Calculated properties

| formula | symmetry | system | theory | remark | smallest-magnitude principal value of the ¹⁴N hyperfine tensor [MHz] | principal component of A(¹⁴N) with the second-largest magnitude [MHz] | ¹⁴N HFC tensor principal value of greatest magnitude [MHz] | core polarisation term of the ¹⁴N isotropic HFCC [MHz] |
|---|---|---|---|---|---|---|---|---|
| GaN | - | cobalt interstitial, charge +1, spin 1, about C3v symmetry, nucleus: N with 4 Ga at 1.94 to 1.96 Å, 5.55 Å from the atom with the most spin, mean of 3 alike | HSE06 hybrid DFT | - | 0.43 | 0.43 | 0.71 | -0.05 |
| beta-Si3N4 | - | pair made of a boron atom occupying a silicon lattice site and a nitrogen vacancy, charge -1, spin 1/2, on the N site with 3 Si at a mean 1.73 Å, about Cs symmetry, nucleus: N with 3 Si at 1.71 to 1.80 Å, 1.8 Å from the atom with the most spin, mean of 2 alike | HSE06 hybrid DFT | this charge is never the stable one | 21.3 | 21.6 | 25.5 | -0.79 |
| Si2N2O | Cmc21 | N on O's site next to interstitial H, charge -1, spin 1/2, about Cs symmetry, nucleus: N with 3 Si at 1.71 to 1.76 Å, 1.76 Å from the atom with the most spin, mean of 2 alike | HSE06 hybrid DFT | this charge is never the stable one | 29.9 | 30.1 | 32.7 | -0.10 |
| AlN | - | pair made of an oxygen atom occupying a nitrogen lattice site and a nitrogen vacancy, charge -1, spin 1/2, about Cs symmetry, nucleus: N with 4 Al at 1.88 to 2.01 Å, 2.01 Å from the atom with the most spin, mean of 2 alike | HSE06 hybrid DFT | - | 17.9 | 18.0 | 22.7 | -1.15 |